Computed values

Q: What does PBEsol give for tetragonal VS2 (P4_2/mnm, no. 136)?
A: The lattice parameter a is 5.659 Å, the unit-cell edge length c is 3.125 Å, the density ρ is 3.819 g/cm³, the average nearest-neighbour interatomic distance is 2.273 Å and the minimum pair distance r_min around V sites is 2.273 Å.

Task: estimate the PBE result for orthorhombic RePC (Pmm2, no. 25).
Answer: lattice parameter a 2.827 Å, b lattice parameter 4.932 Å, unit-cell edge length c 5.510 Å, density ρ 9.908 g/cm³ and average nearest-neighbour interatomic distance 1.827 Å